DFT results

DFT (PBEsol) predicts that Ag3 Si1 (space group Pmm2) has a density of states within about 0.2 eV of the Fermi energy of 0.296 states/eV per atom, an average band velocity magnitude at E_F of 9.292 10⁵ m/s, a G_H of 21.34 GPa, a Hill Young's modulus E_H of 60.37 GPa, a ν (Hill average) of 0.415 and a polycrystalline longitudinal sound velocity of 4.029 km s⁻¹.
WC gives Au1 In1 Ti1 Zn1 (space group F-43m) a density of states within about 0.2 eV of the Fermi energy of 0.849 states/eV per atom and an average band velocity magnitude at E_F of 2.212 10⁵ m/s.
r2SCAN meta-GGA predicts that Co2 Pd1 Sn4 (space group R-3m) (under biaxial strain of +0.75% in the (0001) plane) has a density of states within about 0.2 eV of the Fermi energy of 0.589 states/eV per atom, a strain energy per atom of 1.262 meV per atom and a mean biaxial stress (tension positive) of 1.393 GPa.
DFT (PBEsol) predicts that Al2 As3 In3 P2 (space group R3m) has a C13 of 37.13 GPa, a C33 of 127.4 GPa, a C44 of 28.17 GPa, a ν (Hill average) of 0.288, a Vickers hardness (empirical model) of 4.932 GPa and a polycrystalline longitudinal sound velocity of 4.895 km s⁻¹.